First-principles data

| Compound | Space group | System | Method | Remark | Change in unrelaxed cleavage energy per O atom with respect to the pristine crystal [eV] | Rigid-block cohesive strength estimated at the separation of maximum traction in r2SCAN [GPa] | Peak traction change Δσ$_{max}$/σ$_{max}$,0 relative to the pure crystal (estimated at the r²SCAN peak opening) [%] |
|---|---|---|---|---|---|---|---|
| cubic Cu | Fm-3m | decohesion at a (100) layer of interstitial oxygen atoms, 3.92 O atoms/nm² (1 per 4 primitive surface cells), charge-neutral supercell, cleaved between atomic layers 1.79 Å apart | RPBE on rescaled r2SCAN geometries | not checked against measurements | -1.48 | 13.0 | -28.7 |